DFT (PBEsol) gives orthorhombic ordered Al0.5In0.5P0.25As0.75 (Amm2) a mean atomic volume of 25 Å³/atom.
DFT (PBE) gives Li2GaAlGe2 (R3m) an a-axis lattice constant of 4.274 Å and a unit-cell edge length c of 20.91 Å.
DFT (PBEsol) gives a (0001)-oriented surface of hcp metallic silver (9.5 Å film) a specific surface energy of 1.0 J/m². In the lab, Ag (Fm-3m) shows a mean surface energy of 1.14 J/m².
SevenNet-0 (machine-learned potential) predicts that zinc-blende Si0.5Ge0.5 (F-43m) has a mean atomic volume of 22 Å³/atom.
DFT (PBEsol) gives B12AsP (R3m) a total (electronic + ionic) dielectric constant of 8.
PET-OMat-S+D3(BJ) (machine-learned potential) gives Te_Se[0] in rhombohedral ordered CdSe0.5Te0.5 (R3m) (28-atom cell, from the pure elements) a ΔEf of 0.3 eV.
DFT-LDA predicts that monoclinic InGaAlBN4 (Pm) (remark: doubtful: it includes the strain energy of another functional's geometry) has a mixing energy relative to InGaAl2N4 and InGaB2N4 in the Pm structure of 0.014 meV per atom.
DFT (PBEsol) gives a (100)-oriented surface of monoclinic ordered W0.5Mo0.5Si2 (C2/m) (7.9 Å film) a WF of 4.6 eV.